Relaxed structures from a DFT study of SiHMe3 adsorbed on hydroxylated wurtzite ZnO(10-10), with 3.0 terminal OH, 3.0 bridging OH and 3.0 H2O per nm²

They can include metastable forms and reference structures, such as a clean host or a free molecule. Learned potentials proposed many of the starting structures, and made any amorphous part.

A slab (C3H42O80SiZn64), relaxed in r2SCAN+rVV10 with the first 88 atoms held:
190
Lattice="12.9027 0 0 0 10.3924 0 0 0 35" pbc="T T F"
H 1.854 4.167 5.003
H 8.318 4.17 5.008
H 1.847 9.373 5
H 8.319 9.37 5.009
H 6.069 4.037 5.57
H 12.515 4.037 5.569
H 6.075 9.238 5.571
H 12.517 9.236 5.568
O 1.286 4.003 5.761
O 5.088 4.026 5.765
O 7.744 4.007 5.762
O 11.533 4.026 5.764
O 1.282 9.206 5.76
O 5.092 9.226 5.764
O 7.747 9.205 5.763
O 11.533 9.224 5.76
H 4.942 3.122 6.176
H 11.389 3.121 6.174
H 4.946 8.321 6.171
H 11.388 8.32 6.169
H 1.544 2.453 6.562
H 7.999 2.456 6.565
H 1.546 7.647 6.561
H 8.002 7.651 6.565
O 4.84 1.925 7.349
O 11.291 1.925 7.347
Zn 1.596 5.087 7.326
Zn 8.048 5.091 7.327
O 4.841 7.121 7.347
O 11.292 7.121 7.347
Zn 1.595 10.286 7.326
Zn 8.048 10.287 7.33
Zn 4.858 0.016 7.388
Zn 11.307 0.016 7.384
O 1.598 1.899 7.387
O 8.049 1.902 7.389
Zn 4.857 5.213 7.388
Zn 11.308 5.212 7.388
O 1.599 7.095 7.386
O 8.051 7.097 7.39
Zn 3.285 2.573 8.286
Zn 6.37 2.577 8.334
Zn 9.738 2.574 8.288
Zn 12.822 2.575 8.333
O 3.223 4.545 8.29
O 9.675 4.546 8.292
Zn 3.287 7.769 8.285
Zn 6.372 7.772 8.333
Zn 9.739 7.77 8.288
Zn 12.823 7.772 8.332
O 3.223 9.742 8.289
O 9.676 9.742 8.292
O 0.008 4.541 8.365
O 6.46 4.542 8.366
O 0.007 9.737 8.365
O 6.46 9.737 8.367
O 3.217 1.942 10.145
O 9.669 1.943 10.146
O 3.217 7.139 10.144
O 9.669 7.139 10.147
O 0 1.941 10.18
O 6.451 1.942 10.181
Zn 0.002 5.164 10.217
Zn 3.221 5.161 10.169
Zn 6.453 5.164 10.218
Zn 9.673 5.161 10.171
O 0 7.138 10.18
O 6.451 7.138 10.181
Zn 0.001 10.359 10.217
Zn 3.221 10.357 10.169
Zn 6.452 10.36 10.218
Zn 9.673 10.357 10.171
Zn 1.617 2.58 11.08
Zn 4.825 2.575 11.082
Zn 8.068 2.58 11.08
Zn 11.278 2.576 11.082
O 1.624 4.546 11.136
O 4.824 4.545 11.131
O 8.075 4.546 11.136
O 11.277 4.545 11.132
Zn 1.617 7.777 11.079
Zn 4.826 7.771 11.081
Zn 8.068 7.777 11.08
Zn 11.279 7.772 11.082
O 1.623 9.742 11.136
O 4.824 9.74 11.131
O 8.075 9.743 11.136
O 11.276 9.74 11.132
O 1.599 1.964 12.954
O 4.844 1.96 12.958
O 8.047 1.964 12.954
O 11.292 1.96 12.957
Zn 1.604 5.191 12.986
Zn 4.842 5.183 12.983
Zn 8.059 5.189 12.99
Zn 11.291 5.184 12.984
O 1.597 7.16 12.951
O 4.844 7.156 12.956
O 8.052 7.158 12.951
O 11.295 7.156 12.956
Zn 1.606 10.388 12.987
Zn 4.843 10.38 12.982
Zn 8.06 10.388 12.989
Zn 11.291 10.38 12.984
Zn 3.22 2.582 13.88
Zn 6.448 2.579 13.924
Zn 9.666 2.583 13.88
Zn 12.899 2.581 13.914
O 0.001 4.559 13.928
O 3.218 4.554 13.893
O 6.453 4.557 13.927
O 9.674 4.556 13.902
Zn 3.217 7.782 13.869
Zn 6.452 7.776 13.913
Zn 9.669 7.781 13.875
Zn 12.9 7.777 13.916
O 0.002 9.754 13.926
O 3.221 9.754 13.897
O 6.455 9.754 13.927
O 9.673 9.753 13.904
O 3.217 1.963 15.731
O 9.657 1.961 15.728
Zn 3.288 5.191 15.733
Zn 9.754 5.192 15.748
O 3.209 7.156 15.716
O 9.666 7.157 15.722
Zn 3.298 10.391 15.739
O 6.444 1.969 15.804
O 12.898 1.965 15.792
Zn 6.384 5.18 15.788
Zn 12.831 5.188 15.787
O 6.454 7.155 15.788
O 12.901 7.16 15.794
Zn 6.39 10.39 15.784
Zn 9.75 10.389 15.751
Zn 12.834 10.385 15.784
Zn 4.82 2.636 16.731
Zn 11.264 2.631 16.699
O 1.616 4.513 16.692
O 4.816 4.547 16.717
O 8.076 4.515 16.683
O 11.284 4.54 16.735
Zn 4.821 7.825 16.679
Zn 11.268 7.83 16.7
O 1.62 9.71 16.687
O 4.833 9.731 16.717
O 8.069 9.709 16.692
O 11.285 9.739 16.732
Zn 1.622 2.507 16.757
Zn 8.069 2.511 16.78
Zn 1.624 7.704 16.757
Zn 8.076 7.703 16.76
H 1.673 5.064 17.517
H 8.12 5.063 17.512
H 1.666 10.266 17.51
H 8.124 10.266 17.516
H 4.719 0.492 17.866
H 11.191 0.543 17.911
H 4.733 5.735 17.873
H 11.188 5.74 17.911
O 1.915 1.413 18.322
O 4.565 1.387 18.305
O 8.394 1.406 18.325
O 11.042 1.445 18.323
O 1.95 6.627 18.326
O 4.598 6.637 18.302
O 8.396 6.62 18.32
O 11.042 6.644 18.322
H 3.58 1.398 18.485
H 10.058 1.451 18.513
H 3.615 6.659 18.495
H 10.057 6.655 18.51
H 6.325 3.688 18.869
H 1.338 1.577 19.072
H 7.825 1.583 19.079
H 1.381 6.79 19.083
H 7.829 6.766 19.081
H 3.596 4.598 19.745
H 3.579 2.884 20.181
Si 5.89 3.794 20.299
C 4.025 3.85 20.416
H 6.187 6.237 20.493
H 6.186 1.376 20.763
H 7.704 5.394 20.892
C 6.617 5.37 21.001
C 6.556 2.301 21.212
H 7.649 2.276 21.216
H 3.729 4.117 21.435
H 6.389 5.464 22.066
H 6.232 2.311 22.256

A slab (C3H42O80SiZn64), relaxed in r2SCAN+rVV10 with the first 88 atoms held:
190
Lattice="12.9027 0 0 0 10.3924 0 0 0 35" pbc="T T F"
H 1.854 4.167 5.003
H 8.318 4.17 5.008
H 1.847 9.373 5
H 8.319 9.37 5.009
H 6.069 4.037 5.57
H 12.515 4.037 5.569
H 6.075 9.238 5.571
H 12.517 9.236 5.568
O 1.286 4.003 5.761
O 5.088 4.026 5.765
O 7.744 4.007 5.762
O 11.533 4.026 5.764
O 1.282 9.206 5.76
O 5.092 9.226 5.764
O 7.747 9.205 5.763
O 11.533 9.224 5.76
H 4.942 3.122 6.176
H 11.389 3.121 6.174
H 4.946 8.321 6.171
H 11.388 8.32 6.169
H 1.544 2.453 6.562
H 7.999 2.456 6.565
H 1.546 7.647 6.561
H 8.002 7.651 6.565
O 4.84 1.925 7.349
O 11.291 1.925 7.347
Zn 1.596 5.087 7.326
Zn 8.048 5.091 7.327
O 4.841 7.121 7.347
O 11.292 7.121 7.347
Zn 1.595 10.286 7.326
Zn 8.048 10.287 7.33
Zn 4.858 0.016 7.388
Zn 11.307 0.016 7.384
O 1.598 1.899 7.387
O 8.049 1.902 7.389
Zn 4.857 5.213 7.388
Zn 11.308 5.212 7.388
O 1.599 7.095 7.386
O 8.051 7.097 7.39
Zn 3.285 2.573 8.286
Zn 6.37 2.577 8.334
Zn 9.738 2.574 8.288
Zn 12.822 2.575 8.333
O 3.223 4.545 8.29
O 9.675 4.546 8.292
Zn 3.287 7.769 8.285
Zn 6.372 7.772 8.333
Zn 9.739 7.77 8.288
Zn 12.823 7.772 8.332
O 3.223 9.742 8.289
O 9.676 9.742 8.292
O 0.008 4.541 8.365
O 6.46 4.542 8.366
O 0.007 9.737 8.365
O 6.46 9.737 8.367
O 3.217 1.942 10.145
O 9.669 1.943 10.146
O 3.217 7.139 10.144
O 9.669 7.139 10.147
O 0 1.941 10.18
O 6.451 1.942 10.181
Zn 0.002 5.164 10.217
Zn 3.221 5.161 10.169
Zn 6.453 5.164 10.218
Zn 9.673 5.161 10.171
O 0 7.138 10.18
O 6.451 7.138 10.181
Zn 0.001 10.359 10.217
Zn 3.221 10.357 10.169
Zn 6.452 10.36 10.218
Zn 9.673 10.357 10.171
Zn 1.617 2.58 11.08
Zn 4.825 2.575 11.082
Zn 8.068 2.58 11.08
Zn 11.278 2.576 11.082
O 1.624 4.546 11.136
O 4.824 4.545 11.131
O 8.075 4.546 11.136
O 11.277 4.545 11.132
Zn 1.617 7.777 11.079
Zn 4.826 7.771 11.081
Zn 8.068 7.777 11.08
Zn 11.279 7.772 11.082
O 1.623 9.742 11.136
O 4.824 9.74 11.131
O 8.075 9.743 11.136
O 11.276 9.74 11.132
O 1.599 1.964 12.954
O 4.844 1.96 12.958
O 8.047 1.964 12.954
O 11.292 1.96 12.957
Zn 1.604 5.191 12.986
Zn 4.842 5.183 12.984
Zn 8.059 5.189 12.99
Zn 11.291 5.184 12.984
O 1.596 7.16 12.951
O 4.844 7.156 12.956
O 8.051 7.158 12.951
O 11.295 7.156 12.957
Zn 1.606 10.388 12.987
Zn 4.843 10.38 12.983
Zn 8.06 10.388 12.989
Zn 11.291 10.38 12.984
Zn 3.22 2.582 13.881
Zn 6.448 2.579 13.924
Zn 9.666 2.583 13.881
Zn 12.899 2.581 13.915
O 0.001 4.559 13.928
O 3.218 4.554 13.893
O 6.453 4.557 13.928
O 9.673 4.556 13.903
Zn 3.217 7.782 13.87
Zn 6.452 7.776 13.914
Zn 9.669 7.781 13.875
Zn 12.9 7.777 13.916
O 0.002 9.754 13.926
O 3.221 9.754 13.898
O 6.454 9.755 13.928
O 9.672 9.754 13.904
Zn 3.297 -0.001 15.74
O 3.217 1.964 15.731
O 9.656 1.961 15.729
Zn 3.287 5.191 15.734
Zn 9.753 5.192 15.748
O 3.208 7.156 15.717
O 9.666 7.157 15.722
O 6.444 1.969 15.805
O 12.898 1.965 15.792
Zn 6.383 5.181 15.789
Zn 12.831 5.187 15.787
O 6.453 7.155 15.789
O 12.9 7.16 15.794
Zn 6.389 10.39 15.785
Zn 9.749 10.389 15.751
Zn 12.833 10.385 15.784
Zn 4.82 2.637 16.732
Zn 11.264 2.631 16.7
O 1.615 4.513 16.693
O 4.816 4.548 16.72
O 8.075 4.515 16.684
O 11.284 4.54 16.736
Zn 4.819 7.826 16.68
Zn 11.267 7.83 16.7
O 1.62 9.71 16.687
O 4.832 9.733 16.719
O 8.069 9.709 16.693
O 11.285 9.739 16.733
Zn 1.621 2.507 16.758
Zn 8.069 2.511 16.781
Zn 1.623 7.704 16.757
Zn 8.075 7.703 16.76
H 1.671 5.067 17.516
H 8.119 5.061 17.513
H 1.664 10.265 17.511
H 8.124 10.265 17.517
H 4.716 0.495 17.868
H 11.191 0.543 17.912
H 4.732 5.736 17.872
H 11.188 5.74 17.911
O 1.914 1.415 18.323
O 4.564 1.391 18.308
O 8.395 1.406 18.327
O 11.043 1.445 18.324
O 1.947 6.623 18.325
O 4.596 6.637 18.303
O 8.396 6.623 18.321
O 11.042 6.644 18.323
H 3.578 1.403 18.488
H 10.059 1.451 18.514
H 3.613 6.657 18.497
H 10.058 6.656 18.511
H 6.338 3.667 18.87
H 1.339 1.583 19.074
H 7.827 1.585 19.081
H 1.378 6.784 19.082
H 7.829 6.771 19.082
H 3.588 4.486 19.64
H 3.596 2.832 20.263
Si 5.891 3.784 20.295
C 4.024 3.827 20.394
H 6.169 6.231 20.472
H 6.197 1.374 20.789
H 7.689 5.401 20.889
C 6.602 5.37 20.989
C 6.56 2.306 21.229
H 7.653 2.287 21.238
H 3.713 4.2 21.374
H 6.364 5.47 22.051
H 6.231 2.327 22.271

A slab (C3H42O80SiZn64), relaxed in r2SCAN+rVV10 with the first 88 atoms held:
190
Lattice="12.9027 0 0 0 10.3924 0 0 0 35" pbc="T T F"
H 1.854 4.167 5.003
H 8.318 4.17 5.008
H 1.847 9.373 5
H 8.319 9.37 5.009
H 6.069 4.037 5.57
H 12.515 4.037 5.569
H 6.075 9.238 5.571
H 12.517 9.236 5.568
O 1.286 4.003 5.761
O 5.088 4.026 5.765
O 7.744 4.007 5.762
O 11.533 4.026 5.764
O 1.282 9.206 5.76
O 5.092 9.226 5.764
O 7.747 9.205 5.763
O 11.533 9.224 5.76
H 4.942 3.122 6.176
H 11.389 3.121 6.174
H 4.946 8.321 6.171
H 11.388 8.32 6.169
H 1.544 2.453 6.562
H 7.999 2.456 6.565
H 1.546 7.647 6.561
H 8.002 7.651 6.565
O 4.84 1.925 7.349
O 11.291 1.925 7.347
Zn 1.596 5.087 7.326
Zn 8.048 5.091 7.327
O 4.841 7.121 7.347
O 11.292 7.121 7.347
Zn 1.595 10.286 7.326
Zn 8.048 10.287 7.33
Zn 4.858 0.016 7.388
Zn 11.307 0.016 7.384
O 1.598 1.899 7.387
O 8.049 1.902 7.389
Zn 4.857 5.213 7.388
Zn 11.308 5.212 7.388
O 1.599 7.095 7.386
O 8.051 7.097 7.39
Zn 3.285 2.573 8.286
Zn 6.37 2.577 8.334
Zn 9.738 2.574 8.288
Zn 12.822 2.575 8.333
O 3.223 4.545 8.29
O 9.675 4.546 8.292
Zn 3.287 7.769 8.285
Zn 6.372 7.772 8.333
Zn 9.739 7.77 8.288
Zn 12.823 7.772 8.332
O 3.223 9.742 8.289
O 9.676 9.742 8.292
O 0.008 4.541 8.365
O 6.46 4.542 8.366
O 0.007 9.737 8.365
O 6.46 9.737 8.367
O 3.217 1.942 10.145
O 9.669 1.943 10.146
O 3.217 7.139 10.144
O 9.669 7.139 10.147
O 0 1.941 10.18
O 6.451 1.942 10.181
Zn 0.002 5.164 10.217
Zn 3.221 5.161 10.169
Zn 6.453 5.164 10.218
Zn 9.673 5.161 10.171
O 0 7.138 10.18
O 6.451 7.138 10.181
Zn 0.001 10.359 10.217
Zn 3.221 10.357 10.169
Zn 6.452 10.36 10.218
Zn 9.673 10.357 10.171
Zn 1.617 2.58 11.08
Zn 4.825 2.575 11.082
Zn 8.068 2.58 11.08
Zn 11.278 2.576 11.082
O 1.624 4.546 11.136
O 4.824 4.545 11.131
O 8.075 4.546 11.136
O 11.277 4.545 11.132
Zn 1.617 7.777 11.079
Zn 4.826 7.771 11.081
Zn 8.068 7.777 11.08
Zn 11.279 7.772 11.082
O 1.623 9.742 11.136
O 4.824 9.74 11.131
O 8.075 9.743 11.136
O 11.276 9.74 11.132
O 1.595 7.158 12.95
O 1.597 1.963 12.952
O 4.844 1.96 12.958
O 8.049 1.964 12.954
O 11.293 1.961 12.957
Zn 1.606 5.19 12.988
Zn 4.842 5.182 12.984
Zn 8.062 5.19 12.988
Zn 11.293 5.183 12.985
O 4.844 7.155 12.956
O 8.051 7.159 12.952
O 11.293 7.155 12.957
Zn 1.605 10.387 12.988
Zn 4.842 10.38 12.983
Zn 8.061 10.388 12.989
Zn 11.291 10.38 12.984
Zn 3.217 2.582 13.876
Zn 6.449 2.579 13.922
Zn 9.668 2.584 13.879
Zn 12.901 2.58 13.917
O 0.002 4.558 13.93
O 3.22 4.554 13.898
O 6.456 4.557 13.925
O 9.673 4.556 13.906
Zn 3.216 7.778 13.87
Zn 6.45 7.778 13.913
Zn 9.669 7.78 13.877
Zn 12.899 7.776 13.915
O 0.001 9.754 13.926
O 3.221 9.751 13.896
O 6.454 9.756 13.927
O 9.672 9.753 13.906
O 3.208 1.96 15.724
O 9.661 1.961 15.728
Zn 3.295 5.187 15.744
O 3.205 7.151 15.716
O 9.661 7.156 15.725
Zn 3.294 10.387 15.74
O 6.446 1.968 15.803
O 12.901 1.965 15.794
Zn 6.391 5.187 15.782
Zn 9.753 5.191 15.752
Zn 12.835 5.186 15.79
O 6.451 7.16 15.789
O 12.896 7.158 15.792
Zn 6.385 10.388 15.785
Zn 9.752 10.389 15.752
Zn 12.834 10.385 15.784
Zn 4.808 2.635 16.711
Zn 11.269 2.633 16.701
O 1.619 4.511 16.697
O 4.836 4.543 16.717
O 8.073 4.515 16.698
O 11.285 4.541 16.737
Zn 4.812 7.823 16.684
Zn 11.267 7.829 16.7
O 1.618 9.708 16.684
O 4.83 9.731 16.719
O 8.069 9.714 16.695
O 11.285 9.737 16.732
Zn 1.623 2.507 16.769
Zn 8.073 2.509 16.772
Zn 1.619 7.705 16.756
Zn 8.072 7.706 16.76
H 1.678 5.055 17.525
H 8.118 5.06 17.527
H 1.663 10.262 17.51
H 8.121 10.262 17.522
H 4.712 0.505 17.869
H 11.198 0.544 17.912
H 4.712 5.729 17.875
H 11.184 5.741 17.915
O 1.919 1.393 18.317
O 4.56 1.405 18.297
O 8.404 1.424 18.332
O 11.05 1.447 18.323
O 1.938 6.636 18.326
O 4.571 6.632 18.297
O 8.383 6.636 18.333
O 11.037 6.645 18.323
H 3.572 1.42 18.478
H 10.065 1.456 18.508
H 3.583 6.647 18.487
H 10.054 6.658 18.514
H 1.382 1.58 19.091
H 7.879 1.62 19.112
H 1.381 6.803 19.091
H 7.834 6.822 19.099
H 3.389 3.977 19.277
H 6.218 3.054 19.353
H 6.313 4.821 19.415
C 6.043 3.929 19.984
Si 4.244 3.966 20.506
H 4.04 1.531 20.949
H 6.705 3.865 20.851
H 4.123 6.406 20.945
C 3.827 2.443 21.509
C 3.878 5.503 21.507
H 2.772 2.431 21.793
H 2.823 5.551 21.787
H 4.414 2.418 22.431
H 4.464 5.51 22.43
